Simulation summary

Within GGA-PBEsol, ordered YNi4Ga0.5Al0.5 (Cmmm) is found to have a B0 of 156 GPa.